Sc2CuSe [Cmcm] by r2SCAN → average Bader volume per Sc atom 11.9 Å3, average Bader volume per Cu atom 24.4 Å3, average Bader volume per Se atom 28.1 Å3